Computed values

Formula  Symmetry  Method  Result
Rb2NiBr4Cl2  I4/mmm  r2SCAN+U+rVV10  plasma frequency 1.93 eV; rms electron group velocity at EF 3.64 ×10⁵ m/s; ρλ 52.0 ×10⁻¹⁶ Ω m²; lowest Drude plasma frequency 0.58 eV; max. plasma freq. 2.33 eV; resistivity–mean free path product along the best axis 36.2 ×10⁻¹⁶ Ω m²
NbMn2Pt intermetallic  P4/mmm  DFT (r2SCAN)  plasma frequency 3.89 eV; rms electron group velocity at EF 4.99 ×10⁵ m/s; ρλ 17.7 ×10⁻¹⁶ Ω m²; lowest Drude plasma frequency 3.59 eV; max. plasma freq. 4.43 eV; resistivity–mean free path product along the best axis 14.8 ×10⁻¹⁶ Ω m²
Y6Bi5Te  C2/m  r2SCAN+rVV10  plasma frequency 2.94 eV; rms electron group velocity at EF 7.05 ×10⁵ m/s; ρλ 40.6 ×10⁻¹⁶ Ω m²; lowest Drude plasma frequency 2.89 eV; max. plasma freq. 3.01 eV; resistivity–mean free path product along the best axis 38.4 ×10⁻¹⁶ Ω m²
YCoAl5 intermetallic  P4/mmm  DFT (r2SCAN)  plasma frequency 4.47 eV; rms electron group velocity at EF 7.13 ×10⁵ m/s; ρλ 18.0 ×10⁻¹⁶ Ω m²; lowest Drude plasma frequency 2.90 eV; max. plasma freq. 5.08 eV; resistivity–mean free path product along the best axis 14.1 ×10⁻¹⁶ Ω m²
CePtSn  Pnma  DFT (r2SCAN)  plasma frequency 2.04 eV; rms electron group velocity at EF 2.23 ×10⁵ m/s; ρλ 29.6 ×10⁻¹⁶ Ω m²; lowest Drude plasma frequency 1.76 eV; max. plasma freq. 2.24 eV; resistivity–mean free path product along the best axis 23.3 ×10⁻¹⁶ Ω m²
W3Mo5  Cmmm  DFT (r2SCAN)  plasma frequency 7.41 eV; rms electron group velocity at EF 8.05 ×10⁵ m/s; ρλ 7.52 ×10⁻¹⁶ Ω m²; lowest Drude plasma frequency 7.32 eV; max. plasma freq. 7.52 eV; resistivity–mean free path product along the best axis 7.29 ×10⁻¹⁶ Ω m²
SrFe2Rh3 intermetallic  P6/mmm  DFT (r2SCAN)  plasma frequency 3.57 eV; rms electron group velocity at EF 3.71 ×10⁵ m/s; ρλ 15.6 ×10⁻¹⁶ Ω m²; lowest Drude plasma frequency 3.06 eV; max. plasma freq. 4.41 eV; resistivity–mean free path product along the best axis 9.54 ×10⁻¹⁶ Ω m²
Ba2Ag3Sn5 intermetallic  P-4m2  DFT (r2SCAN)  plasma frequency 3.79 eV; rms electron group velocity at EF 7.16 ×10⁵ m/s; ρλ 26.3 ×10⁻¹⁶ Ω m²; lowest Drude plasma frequency 2.13 eV; max. plasma freq. 4.39 eV; resistivity–mean free path product along the best axis 20.5 ×10⁻¹⁶ Ω m²
Hf4Ga3Al  Pmm2  DFT (r2SCAN)  plasma frequency 4.29 eV; rms electron group velocity at EF 5.27 ×10⁵ m/s; ρλ 14.4 ×10⁻¹⁶ Ω m²; lowest Drude plasma frequency 3.15 eV; max. plasma freq. 5.73 eV; resistivity–mean free path product along the best axis 7.66 ×10⁻¹⁶ Ω m²
La12Co6Sn intermetallic  Im-3  DFT (r2SCAN)  plasma frequency 1.73 eV; rms electron group velocity at EF 2.21 ×10⁵ m/s; ρλ 41.1 ×10⁻¹⁶ Ω m²; current spin polarization 11 %
NbCoIrGa intermetallic  I-4m2  DFT (r2SCAN)  plasma frequency 2.35 eV; rms electron group velocity at EF 3.61 ×10⁵ m/s; ρλ 36.8 ×10⁻¹⁶ Ω m²; lowest Drude plasma frequency 1.62 eV; max. plasma freq. 3.38 eV; resistivity–mean free path product along the best axis 18.8 ×10⁻¹⁶ Ω m²
CrMnCoGe  F-43m  DFT (r2SCAN)  plasma frequency 2.72 eV; rms electron group velocity at EF 3.63 ×10⁵ m/s; ρλ 25.5 ×10⁻¹⁶ Ω m²; current spin polarization 100 %
LaY4S5  Immm  DFT (r2SCAN)  plasma frequency 5.80 eV; rms electron group velocity at EF 7.81 ×10⁵ m/s; ρλ 12.4 ×10⁻¹⁶ Ω m²; lowest Drude plasma frequency 5.37 eV; max. plasma freq. 6.19 eV; resistivity–mean free path product along the best axis 10.9 ×10⁻¹⁶ Ω m²
Cr4Mn intermetallic  C2/m  DFT (r2SCAN)  plasma frequency 2.84 eV; rms electron group velocity at EF 2.33 ×10⁵ m/s; ρλ 15.8 ×10⁻¹⁶ Ω m²; lowest Drude plasma frequency 2.37 eV; max. plasma freq. 3.40 eV; resistivity–mean free path product along the best axis 13.4 ×10⁻¹⁶ Ω m²
Ti3Mn5B2  P4/mbm  DFT (r2SCAN)  plasma frequency 2.84 eV; rms electron group velocity at EF 2.94 ×10⁵ m/s; ρλ 21.2 ×10⁻¹⁶ Ω m²; lowest Drude plasma frequency 1.53 eV; max. plasma freq. 4.42 eV; resistivity–mean free path product along the best axis 10.1 ×10⁻¹⁶ Ω m²
MgPdCuAu intermetallic  F-43m  DFT (r2SCAN)  plasma frequency 7.88 eV; rms electron group velocity at EF 10.5 ×10⁵ m/s; ρλ 8.39 ×10⁻¹⁶ Ω m²
Ta2MnCo3  R-3m  DFT (r2SCAN)  plasma frequency 2.80 eV; rms electron group velocity at EF 1.85 ×10⁵ m/s; ρλ 13.6 ×10⁻¹⁶ Ω m²; lowest Drude plasma frequency 2.53 eV; max. plasma freq. 2.93 eV; resistivity–mean free path product along the best axis 12.5 ×10⁻¹⁶ Ω m²
niobium tin antimonide NbSnSb  Fddd  DFT (r2SCAN)  plasma frequency 2.68 eV; rms electron group velocity at EF 3.97 ×10⁵ m/s; ρλ 29.1 ×10⁻¹⁶ Ω m²; lowest Drude plasma frequency 2.30 eV; max. plasma freq. 2.93 eV; resistivity–mean free path product along the best axis 25.1 ×10⁻¹⁶ Ω m²
La3AlSi2  Pnma  DFT (r2SCAN)  plasma frequency 1.24 eV; rms electron group velocity at EF 1.61 ×10⁵ m/s; ρλ 55.4 ×10⁻¹⁶ Ω m²; lowest Drude plasma frequency 0.94 eV; max. plasma freq. 1.59 eV; resistivity–mean free path product along the best axis 35.8 ×10⁻¹⁶ Ω m²
Mg23Ga6 intermetallic  Fm-3m  DFT (r2SCAN)  plasma frequency 3.79 eV; rms electron group velocity at EF 5.70 ×10⁵ m/s; ρλ 21.1 ×10⁻¹⁶ Ω m²
Ag4Au5Sn intermetallic  P4/mmm  DFT (r2SCAN)  plasma frequency 6.77 eV; rms electron group velocity at EF 11.0 ×10⁵ m/s; ρλ 12.3 ×10⁻¹⁶ Ω m²; lowest Drude plasma frequency 6.56 eV; max. plasma freq. 7.17 eV; resistivity–mean free path product along the best axis 11.5 ×10⁻¹⁶ Ω m²
La5PdGa4 intermetallic  P4/mmm  DFT (r2SCAN)  plasma frequency 3.17 eV; rms electron group velocity at EF 4.99 ×10⁵ m/s; ρλ 27.4 ×10⁻¹⁶ Ω m²; lowest Drude plasma frequency 1.47 eV; max. plasma freq. 3.74 eV; resistivity–mean free path product along the best axis 19.9 ×10⁻¹⁶ Ω m²
Ti3S4  Cmmm  DFT (r2SCAN)  plasma frequency 3.03 eV; rms electron group velocity at EF 3.21 ×10⁵ m/s; ρλ 18.8 ×10⁻¹⁶ Ω m²; lowest Drude plasma frequency 2.45 eV; max. plasma freq. 3.49 eV; resistivity–mean free path product along the best axis 14.5 ×10⁻¹⁶ Ω m²
Ru2GaAl intermetallic  P4/mmm  DFT (r2SCAN)  plasma frequency 7.29 eV; rms electron group velocity at EF 5.78 ×10⁵ m/s; ρλ 6.13 ×10⁻¹⁶ Ω m²; lowest Drude plasma frequency 7.06 eV; max. plasma freq. 7.40 eV; resistivity–mean free path product along the best axis 5.97 ×10⁻¹⁶ Ω m²
barium palladium germanide BaPd2Ge  Cmcm  DFT (r2SCAN)  plasma frequency 3.81 eV; rms electron group velocity at EF 5.74 ×10⁵ m/s; ρλ 21.6 ×10⁻¹⁶ Ω m²; lowest Drude plasma frequency 1.32 eV; max. plasma freq. 4.70 eV; resistivity–mean free path product along the best axis 14.6 ×10⁻¹⁶ Ω m²
YMg12 intermetallic  I4/mmm  DFT (r2SCAN)  plasma frequency 4.53 eV; rms electron group velocity at EF 7.19 ×10⁵ m/s; ρλ 18.4 ×10⁻¹⁶ Ω m²; lowest Drude plasma frequency 4.05 eV; max. plasma freq. 5.38 eV; resistivity–mean free path product along the best axis 13.8 ×10⁻¹⁶ Ω m²
Ag2CuSiTe4  I-4  r2SCAN+rVV10  plasma frequency 2.57 eV; rms electron group velocity at EF 2.96 ×10⁵ m/s; ρλ 25.6 ×10⁻¹⁶ Ω m²; lowest Drude plasma frequency 2.52 eV; max. plasma freq. 2.60 eV; resistivity–mean free path product along the best axis 24.1 ×10⁻¹⁶ Ω m²
CaLaPdAg intermetallic  F-43m  DFT (r2SCAN)  plasma frequency 4.58 eV; rms electron group velocity at EF 5.52 ×10⁵ m/s; ρλ 13.2 ×10⁻¹⁶ Ω m²
MgV6O15  P1  r2SCAN+U  plasma frequency 1.11 eV; rms electron group velocity at EF 3.50 ×10⁵ m/s; ρλ 138 ×10⁻¹⁶ Ω m²; lowest Drude plasma frequency 0.02 eV; max. plasma freq. 1.93 eV; resistivity–mean free path product along the best axis 46.0 ×10⁻¹⁶ Ω m²
Ba2Ag6Zn3 intermetallic  P-62m  DFT (r2SCAN)  plasma frequency 3.98 eV; rms electron group velocity at EF 6.07 ×10⁵ m/s; ρλ 20.4 ×10⁻¹⁶ Ω m²; lowest Drude plasma frequency 3.96 eV; max. plasma freq. 4.02 eV; resistivity–mean free path product along the best axis 20.0 ×10⁻¹⁶ Ω m²
Zr4AgZn3 intermetallic  P4/mmm  DFT (r2SCAN)  plasma frequency 3.13 eV; rms electron group velocity at EF 2.60 ×10⁵ m/s; ρλ 14.7 ×10⁻¹⁶ Ω m²; lowest Drude plasma frequency 3.00 eV; max. plasma freq. 3.19 eV; resistivity–mean free path product along the best axis 13.6 ×10⁻¹⁶ Ω m²
Pd2ZnIn4 intermetallic  R-3m  DFT (r2SCAN)  plasma frequency 7.18 eV; rms electron group velocity at EF 10.4 ×10⁵ m/s; ρλ 10.3 ×10⁻¹⁶ Ω m²; lowest Drude plasma frequency 6.56 eV; max. plasma freq. 7.47 eV; resistivity–mean free path product along the best axis 9.65 ×10⁻¹⁶ Ω m²